crystal; space group; method; density of states within about 0.4 eV of the Fermi level [states/eV per atom]
tetragonal TlCu4S3; P4/mmm, no. 123; HISS; 0.343